Calculated properties

| crystal | case | theory | remark | result |
|---|---|---|---|---|
| a-Si<sub>3</sub>N<sub>4</sub> (4.3 F nm⁻², 4.3 NH nm⁻²) | etch step (*N)2SiF2 + CH3F(g) → (*N)SiF3 + *N(CH3) (CH3F breaking the Si-N back bond; once the site has reacted with 1 HF), cleavage of the 1.72 Å bond of the Si initially coordinated by F at 1.58 and 1.58 Å and N at 1.72 and 1.74 Å, cell area 1.16 nm² | rev-vdW-DF2//r2SCAN+rVV10 | r2SCAN+rVV10 missed its lab check on barriers; its edge-sharing tetrahedra may be unusually reactive; one patch of a glass that a learned potential made; one site of one small amorphous model; the surface is metastable, as it has a lower form | activation barrier relative to the adsorbed reactants 2.61 eV; relative TS energy (separated reactants = 0) 2.25 eV; back-reaction barrier 3.16 eV; overall forward barrier (maximum energy rise between any two states in reaction order) 2.61 eV |
| Cl-passivated Si(100)-2×1 with each dimer atom bonded to one Cl | reaction Cl* + aniline → NHPh* + HCl, 1.18 nm² supercell | optB88-vdW//r2SCAN+rVV10 | r2SCAN+rVV10 missed its lab check on barriers; the saddle may be that of another motion | activation energy from the adsorbed state 0.84 eV; E<sub>TS</sub> − E(separated reactants) 0.34 eV |
| H/Si<sub>0.5</sub>Ge<sub>0.5</sub>(100)-(2×1) with 1 H on every dimer atom | reaction Si-H* + ZnEt2 → Si-ZnEt* + C2H6 (ligand exchange on a hydrogen-ended surface), 1.22 nm² surface cell | RPBE//r2SCAN+rVV10 | not checked against measurements; one random arrangement of the alloy | activation barrier relative to the adsorbed state 1.18 eV; saddle-point energy relative to the separated reactants 1.64 eV; E<sub>b</sub>,rev referenced to the adsorbed products 2.22 eV; max(E<sub>j</sub> − E<sub>i</sub>) over all states i and later states j of the reaction path, including the desorbed state 1.64 eV |
| amorphous SiO2 with 4.1 OH per nm² | reaction HCOOH → O2CH* + H* (by O-H scission, opening one of the surface's Si-O bonds), 1.45 nm² cell | HSE06-D3(BJ)//r2SCAN+rVV10 | r2SCAN+rVV10 missed its lab check on barriers; a lower path may exist; one patch of a glass that a learned potential made; the slab has a lower form | activation energy from the adsorbed state 1.29 eV; E<sub>TS</sub> − E(separated reactants) 0.39 eV |
| TiN(100) (clean surface) | reaction [C2H3O2]* + Mo(C6H6)2 → [C2H3O2]Mo(C6H6)* + C6H6 at a full inhibitor layer of acetic acid (bound by AcOH → C2H3O2* + ½ H2; 5.6 per nm²), less one molecule per cell,, 1.78 nm² supercell | r2SCAN+rVV10 | not checked against measurements; from a constrained structure, not a true saddle | activation energy from the adsorbed state 3.68 eV |
| amorphous Al2O3 with 7.2 OH per nm² | reaction O-H* + Mo(NtBu)2(NMe2)2 → O-Mo(NtBu)2(NMe2)* + HNMe2 (Mo(NtBu)2(NMe2)2 = bis(tert-butylimido)bis(dimethylamido)molybdenum) at a full inhibitor layer of aniline (bound by aniline + OH* → C6H6N* + H2O; 4.5 per nm²), 1.11 nm² cell | HSE06-D3(BJ)//r2SCAN+rVV10 | not checked against measurements; a surface atom is drawn up, over an unknown barrier; crowded by its periodic images; from a constrained structure, not a true saddle; one patch of a glass that a learned potential made; the slab has a lower form | activation energy from the adsorbed state 10.54 eV |
| InP(100)-(2×2), ending in P dimers with one H each | etch step *In + *PH2 + HF(g) → *In-F + PH3(g) (HF turning PH2 into PH3; once the site has reacted with 1 HF), 1.39 nm² cell | rev-vdW-DF2//r2SCAN+rVV10 | not checked against measurements; a spin crossing wasn't calculated | activation barrier relative to the adsorbed state 0.52 eV; transition-state energy vs. reactants at infinite separation 0.00 eV |
| otherwise H-covered Ge (001)-2×1 surface with −3.0% in-plane lattice strain | reaction Cl* + H* → HCl(g) (recombinative desorption) at neighbouring atoms of two dimers in one row (Ge-Cl and Ge-H), 2.41 nm² surface cell | rev-vdW-DF2//r2SCAN+rVV10 | r2SCAN+rVV10 missed its lab check on barriers; a lower path may exist; the saddle may be that of another motion | E<sub>act</sub> 1.62 eV; E<sub>b</sub>,rev referenced to the adsorbed products 0.02 eV; max(E<sub>j</sub> − E<sub>i</sub>) over all states i and later states j of the reaction path, including the desorbed state 1.90 eV |
| fluorinated monoclinic ZrO2(-111), with 18.0 F per nm² | etch step *ZrF5 + *O + HF(g) + HF(g) → *ZrF5-F + *O-H + HF(g) (HF splitting its H-F bond over ZrF5 and O, with a second HF as the proton's relay), 1.33 nm² surface cell | rev-vdW-DF2//r2SCAN+rVV10 | not checked against measurements; a higher saddle may lie on the way; other bonds change too; the barrier may be largely the molecule's release from another site; the saddle covers only a later part of the step; the surface is metastable, as it has a lower form | activation barrier relative to the adsorbed reactants 1.70 eV; relative TS energy (separated reactants = 0) 0.45 eV |
| a-HfO<sub>2</sub> with a surface OH coverage of 6.7 per nm² | reaction O-H* + PH2(tBu) → O-PH(tBu)* + H2 (PH2(tBu) = (tert-butyl)phosphine), 1.19 nm² supercell | ωB97M-V//r2SCAN+rVV10 | r2SCAN+rVV10 missed its lab check on barriers; one patch of a glass that a learned potential made; other bonds change too | activation energy from the adsorbed state 2.37 eV; E<sub>TS</sub> − E(separated reactants) 1.30 eV |